Simulation summary

## rhombohedral barium titanate
GW (G₀W₀@PBE) results
theoretical direct gap E_g,dir: 4.645 eV
experiment: BaTiO3 (tetragonal, P4mm): smallest direct gap 3.13 eV (single crystal, 298 K, from k^2 extrapolation, optical absorption edge)